Calculated properties

Calculations on a C atom (in C11H24HfN3, which has no bond to the surface; bonded to 3 H and N; 7.1 Å above the adsorbate-free surface's top heavy atom; one of 5 alike) of reacted HfCp(NMe2)3 (turned into C11H24HfN3 (with H from the slab, with no bond to the surface)) on 1 ML H(fcc)/Ru(0001) (coverage 0.99 per nm²) with r2SCAN+rVV10 (remark: other products may be lower) yield a shortest bond length C-H of 1.09 Å, a longest bond length C-H of 1.10 Å and a bond length C-N of 1.45 Å.
Calculations on a C atom (in CH3; bonded to 3 H, and to 3 Mo of the surface) of reacted HfCp2Me2 (split into C11H13Hf (on Mo) and CH3 (on Mo)) on pristine Mo(110) (coverage 0.89 per nm²) with r2SCAN+rVV10 (remark: other products may be lower) yield a shortest bond length C-H of 1.11 Å, a longest bond length C-H of 1.12 Å, a shortest bond length C-Mo (to the surface) of 2.29 Å, a longest bond length C-Mo (to the surface) of 2.46 Å and a height above the adsorbate-free surface's top heavy atom of 1.8 Å.
With r2SCAN+rVV10, we obtain for a C atom (in C4H12HfO4; bonded to 3 H and O; C-O 1.40 Å; one of 3 alike) of reacted Hf(OMe)4 (split into C3H9HfO3 (on O) and CH3O (on Si)) on amorphous SiO2 surface at a coverage of 4.1 F atoms per nm² (coverage 0.69 per nm²) (remark: one small patch, and a learned potential made the glass; the surface is metastable, as it has a lower form; other products may be lower) a shortest bond length C-H of 1.09 Å, a longest bond length C-H of 1.10 Å and a height above the adsorbate-free surface's top heavy atom of 1.8 Å.
Calculations on a C atom (bonded to 3 H and N; one of 2 alike) of intact adsorbed SiMe3(NMe2) on a-HfO2 with OH coverage of 6.7 nm⁻² (coverage 0.84 per nm²) with r2SCAN+rVV10 (remark: one small patch, and a learned potential made the glass) yield a shortest bond length C-H of 1.08 Å, a longest bond length C-H of 1.10 Å, a bond length C-N of 1.48 Å and a height above the adsorbate-free surface's top heavy atom of -0.6 Å.
Calculations on a C atom (in CH3AlCl; bonded to 3 H and Al, and to Ir of the surface) of reacted AlMe2Cl (split into CH3AlCl (on Ir and O) and CH3 (on O)) on Ir(111), with a quarter layer of O in fcc hollows (2×2) (coverage 0.98 per nm²) with r2SCAN+rVV10 (remark: other products may be lower) yield a shortest bond length C-H of 1.09 Å, a longest bond length C-H of 1.11 Å, a bond length C-Al of 2.17 Å, a bond length C-Ir (to the surface) of 2.18 Å and a height above the adsorbate-free surface's top heavy atom of 1.1 Å.
Calculations on a C atom (bonded to 3 H and Si; one of 3 alike) of intact adsorbed SiMe3(NMe2) on pristine Cu(111) (coverage 1.14 per nm²) with r2SCAN+rVV10 yield a shortest bond length C-H of 1.09 Å, a longest bond length C-H of 1.10 Å, a bond length C-Si of 1.86 Å and a height above the adsorbate-free surface's top heavy atom of 3.1 Å.
Calculations on a C atom (bonded to 2 H, N and C; one of 2 alike) of intact adsorbed HNEt2 on a-Al2O3 with OH coverage of 7.2 nm⁻² (coverage 0.90 per nm²) with r2SCAN+rVV10 (remark: one small patch, and a learned potential made the glass; the surface is metastable, as it has a lower form) yield a shortest bond length C-H of 1.09 Å, a longest bond length C-H of 1.10 Å, a bond length C-N of 1.50 Å, a bond length C-C of 1.51 Å and a height above the adsorbate-free surface's top heavy atom of 1.1 Å.
With r2SCAN+rVV10, we obtain for a C atom (in C6H15O3Si; bonded to 2 H, O and C; C-O 1.43 Å, C-C 1.51 Å) of reacted Si(OEt)4 (split into C6H15O3Si (on W) and C2H5O (on W)) on pristine W(110) (coverage 0.88 per nm²) (remark: other products may be lower) a shortest bond length C-H of 1.09 Å, a longest bond length C-H of 1.10 Å and a height above the adsorbate-free surface's top heavy atom of 3.9 Å.
Calculations on a C atom (bonded to 3 H and N; one of 6 alike) of gaseous tris(dimethylamido)aluminium (Al(NMe2)3) (isolated molecule) with r2SCAN+rVV10 yield a shortest bond length C-H of 1.09 Å, a longest bond length C-H of 1.10 Å and a bond length C-N of 1.45 Å.
Calculations on a C atom (bonded to 3 H and N; one of 6 alike) of gaseous tris(dimethylamido)(isopropyl)tin (Sn(iPr)(NMe2)3) (isolated molecule) with r2SCAN+rVV10 yield a shortest bond length C-H of 1.09 Å, a longest bond length C-H of 1.10 Å and a bond length C-N of 1.45 Å.
With r2SCAN+rVV10, we obtain for a C atom (in C2H6Al; bonded to 3 H and Al; one of 2 alike) of the adsorbed product of the step N-H* + AlMe3 → N-AlMe2* + CH4 on (0001) surface of β-Si3N4 with NH2 and NH coverages of 6.0 and 6.0 nm⁻² (coverage 0.67 per nm²) (remark: the product may have lower forms) a shortest bond length C-H of 1.09 Å, a longest bond length C-H of 1.10 Å, a bond length C-Al of 2.00 Å and a height above the adsorbate-free surface's top heavy atom of 1.3 Å.
With r2SCAN+rVV10, we obtain for a C atom (in C4H10Ga; bonded to 3 H and C; one of 2 alike) of reacted GaEt3 (split into C4H10Ga (on Co) and C2H5 (on Co)) on pristine Co(0001) (coverage 1.19 per nm²) (remark: other products may be lower) a shortest bond length C-H of 1.09 Å, a longest bond length C-H of 1.10 Å, a bond length C-C of 1.53 Å and a height above the adsorbate-free surface's top heavy atom of 3.7 Å.
With r2SCAN+rVV10, we obtain for a C atom (bonded to 3 H and Al; one of 2 alike) of intact adsorbed AlMe2(OiPr) on AlN(0001) with 75% NH2 and 25% NH3 on the top-layer Al sites (coverage 1.00 per nm²) (remark: the slab has an unscreened polarization field) a shortest bond length C-H of 1.09 Å, a longest bond length C-H of 1.10 Å, a bond length C-Al of 1.98 Å and a height above the adsorbate-free surface's top heavy atom of 2.9 Å.
With r2SCAN+rVV10, we obtain for a C atom (bonded to 2 H, N and C; one of 6 alike) of gaseous (tert-butylimido)tris(diethylamido)tantalum (Ta(NtBu)(NEt2)3) (isolated molecule) a shortest bond length C-H of 1.09 Å, a longest bond length C-H of 1.10 Å, a bond length C-N of 1.46 Å and a bond length C-C of 1.52 Å.